With r2SCAN+U+rVV10, we obtain for triclinic Co2MnO6 (#2) an electron mass (at 5° from a) of 3.7 m_e, an electron mass (at 5° from the normal to the ab plane) of 5.7 m_e and an electron mass (at 4° from b) of 19 m_e.
With r2SCAN+rVV10, we obtain for triclinic C10H8ClCuN2S (#2) an electron mass (at 5° from a) of 4.1 m_e and an electron mass (at 8° from [01−1]) of 10 m_e.
With r2SCAN+rVV10, we obtain for monoclinic LaPS4 (#11) an electron mass (along b) of 0.75 m_e, an electron mass (at 11° from the normal to the bc plane) of 0.90 m_e and an electron mass (at 11° from c) of 2.1 m_e.
Calculations on Ge2TeS (P21/m) with r2SCAN yield an electron mass (at 10° from the normal to the bc plane) of 0.14 m_e, an electron mass (along b) of 1.1 m_e and an electron mass (at 10° from c) of 1.5 m_e.
With r2SCAN+rVV10, we obtain for Rb5LiO2Se (P4/mmm) an electron mass (in the ab plane) of 0.47 m_e and an electron mass (along c) of 0.40 m_e.
Calculations on triclinic VO(SO4)·6H2O (#2) with r2SCAN+U+rVV10 yield an electron mass (at 11° from a) of 29 m_e and an electron mass (at 9° from [1−11]) of 42 m_e.
With r2SCAN, we obtain for monoclinic GeSi (#12) an electron mass (at 28° from [10−1]) of 0.23 m_e, an electron mass (along b) of 0.33 m_e and an electron mass (at 15° from [101]) of 0.72 m_e.
With r2SCAN, we obtain for monoclinic SrCaGeS4 (#11) an electron mass (along b) of 0.50 m_e, an electron mass (at 6° from the normal to the bc plane) of 1.1 m_e and an electron mass (at 6° from c) of 2.4 m_e.
Calculations on TiSn7O16 (Immm) with r2SCAN yield an electron mass (along c) of 0.25 m_e, an electron mass (along a) of 0.29 m_e and an electron mass (along b) of 0.31 m_e.
With r2SCAN, we obtain for RbUSbO6 (Imma) an electron mass (along b) of 10 m_e.
Calculations on monoclinic C12H10N4O2 (#14) with r2SCAN+rVV10 yield an electron mass (at 13° from a) of 2.0 m_e, an electron mass (along b) of 2.3 m_e and an electron mass (at 13° from the normal to the ab plane) of 5.1 m_e.
Calculations on orthorhombic MoO2Br2 (#25) with r2SCAN+rVV10 yield an electron mass (along a) of 1.0 m_e, an electron mass (along b) of 2.3 m_e and an electron mass (along c) of 26 m_e.
With r2SCAN, we obtain for monoclinic Na4FeU3N8 (#12) an electron mass (at 10° from a) of 4.3 m_e, an electron mass (along b) of 5.8 m_e and an electron mass (at 10° from the normal to the ab plane) of 10 m_e.
Calculations on monoclinic MgSn2F6 (#14) with r2SCAN yield an electron mass (along b) of 0.97 m_e, an electron mass (at 8° from a) of 1.0 m_e and an electron mass (at 8° from the normal to the ab plane) of 1.9 m_e.
With r2SCAN+rVV10, we obtain for rhombohedral Rb4MgCl6 (#167) an electron mass (in the ab plane) of 0.46 m_e and an electron mass (along c) of 0.43 m_e.
With r2SCAN, we obtain for orthorhombic Sr2NpN3 (#36) an electron mass (along b) of 1.4 m_e and an electron mass (along c) of 4.6 m_e.